{"formula": "O-deficient site (V_O) with 2 Cl added, close to the a-HfO₂/a-In₂O₃ interface", "case": "d_int = 0.6 Å (in a-In₂O₃, from interface #1)", "xc": "hybrid DFT (HSE06)", "remark": "one site in one model; a lower structure may be missing; includes a wider rearrangement of the stack; not checked against measurements", "−ΔE for the capture of 2 free Cl atoms, EF at the CBM of a-In₂O₃ [eV]": 3.24}
{"formula": "V_O–2Cl complex near the a-SiO₂/a-InGaZnO₄ interface in model 2", "case": "d_int = 0.5 Å (in a-InGaZnO₄, from interface #1)", "xc": "HISS", "remark": "one site in one model; includes a wider rearrangement of the stack; a lower structure may be missing; not checked against measurements", "binding energy of 2 Cl relative to free atoms (positive = bound), with the Fermi level at the valence band maximum of amorphous InGaZnO₄ [eV]": -0.10, "total energy gain from adding 2 free Cl atoms, with the Fermi level in the middle of the gap of amorphous InGaZnO₄ [eV]": 3.45}